Simulation summary

Formula	System	Functional	Remark	Number of broken back bonds in the cell
niobium (110) surface, bare before adsorption, with 3.3 × 10¹⁴ Br atoms/cm² adsorbed	simulation cell with a 0.92 nm² cross-section parallel to the surface	r2SCAN+rVV10	-	0
GaN(0001) with 75% of the surface Ga atoms terminated by NH2 and 25% by NH3, after replacement of 5.7 NH2/nm² with Br	simulation cell with a 1.05 nm² cross-section parallel to the surface	r2SCAN+rVV10	a rebuilt layer, which a real surface needn't reach; the polar slab has an unscreened field	3
initially bare anatase TiO2(001) surface at an adsorbed HF coverage of 7.0 nm⁻²	simulation cell with a 1.28 nm² cross-section parallel to the surface	r2SCAN+rVV10	a rebuilt layer, which a real surface needn't reach; the starting surface has a lower form	8
hexagonal La2O3(0001) + 0.8 HBr/nm² (adsorbed on the bare surface)	simulation cell with a 1.20 nm² cross-section parallel to the surface	r2SCAN+rVV10	-	0
initially unpassivated 4H-SiC(11-20) with 1.9 nm⁻² adsorbed Cl	simulation cell with a 1.07 nm² cross-section parallel to the surface	r2SCAN+rVV10	-	0
α-quartz SiO2(0001) with 9.7 F per nm², after adsorbing 1.4 HF per nm²	1.44 nm² cell	r2SCAN+rVV10	a rebuilt layer, which a real surface needn't reach	2
pristine GaAs(110) after adsorption of 6.7 HCl/nm²	simulation cell with a 1.35 nm² cross-section parallel to the surface	r2SCAN+rVV10	a rebuilt layer, which a real surface needn't reach	6
ZrN (100) surface, bare before adsorption, with 7.2 × 10¹⁴ I atoms/cm² adsorbed	simulation cell with a 0.84 nm² cross-section parallel to the surface	r2SCAN+rVV10	-	0